When an F atom (bonded to C, and to Hf of the surface) of intact adsorbed CH3F on hydroxylated monoclinic HfO2(-111) surface (2.3 terminal OH/nm², 2.3 bridging OH/nm²) (surface concentration Γ = 0.76 nm⁻²) is calculated with PBEsol ΔSCF on r2SCAN+rVV10 geometries (remark: not checked against measurements), the core-level F 1s binding-energy shift (relative to F bonded to C in gaseous CH3F) is -0.45 eV.